Simulation summary

Calculations on H2O on Ir(111) with one fcc-hollow O per four surface Ir atoms in a (2×2) arrangement (molecular adsorption, coverage 0.98 nm⁻²) with vdW-DF2 yield a minimum O-Ir distance between adsorbate O and surface Ir of 2.42 angstrom.